Task: estimate the r2SCAN+rVV10 result for a surface Co atom (bonded to 9 Co, and to Se of the adsorbate; 0.1 Å above the adsorbate-free surface's top heavy atom; one of 3 alike) beside reacted H2Se (split into Se (on Co) and 2 × H (on Co)) on clean Co(0001) surface (coverage 1.19 per nm²) (remark: other products may be lower).
Answer: minimum Co–Co bond length 2.42 Å, largest bonded Co–Co distance 2.53 Å and d(Co–Se_ads) 2.32 Å